First-principles data

1. tetragonal intermetallic Fe₄Pd₅ (space group No. 139): HISS (remark: doubtful: it relaxed to a cell whose proportions differ from the given one's by over 8%) electronic density of states near the Fermi level (within about 0.2 eV) 0.288 states/eV per atom, spin polarization near the Fermi level -26.83 %, maximum local spin moment 3.573 μ_B
2. 1T-titanium(IV) selenide (space group No. 164), under uniaxial strain of +2.4% in the [1-100] direction: r2SCAN electronic density of states near the Fermi level (within about 0.2 eV) 0.223 states/eV per atom, mean carrier speed at the Fermi energy 2.970 10⁵ m/s
3. orthorhombic intermetallic Zr₂NbIr₂ (space group No. 71), in the Zr₂NbCo₂ lattice: LDA electronic density of states near the Fermi level (within about 0.2 eV) 0.741 states/eV per atom
4. tetragonal intermetallic ZrNi₂Cu (space group No. 123), in the TiNi₂Cu lattice: OFR2 electronic density of states near the Fermi level (within about 0.2 eV) 0.352 states/eV per atom, mean carrier speed at the Fermi energy 4.351 10⁵ m/s